DFT results

Ta4ReC4 (I4/m) by r2SCAN meta-GGA → phonon-limited resistivity at 300 K along the best direction in r2SCAN 44.15 μΩ cm, ratio of the highest to the lowest resistivity by direction in r2SCAN 1.03, phonon-limited resistivity at 77 K by Ziman's formula in r2SCAN 7.78 μΩ cm, rise of the phonon-limited resistivity with temperature at 300 K in r2SCAN 0.386 % per K, Drude lifetime of the electrons at 300 K in r2SCAN 5.6 fs, plasma energy in r2SCAN 4.44 eV
ScSe (P63/mmc) by r2SCAN meta-GGA → phonon-limited resistivity at 300 K along the best direction in r2SCAN 54.09 μΩ cm, ratio of the highest to the lowest resistivity by direction in r2SCAN 2.39, phonon-limited resistivity at 77 K by Ziman's formula 9.57 μΩ cm, rise of the phonon-limited resistivity with temperature at 300 K in r2SCAN 0.367 % per K, Drude lifetime of the electrons at 300 K in r2SCAN 11.5 fs, plasma energy in r2SCAN 2.51 eV